At the HSE06 level, SnMg₅Se₄Te₂ in #156 shows a computed band gap of 1.58 eV.
According to r2SCAN, MoPt2-type VNi₂ (+4.5% [010]/[100] shear strain) has a computed band gap of 0.00 eV.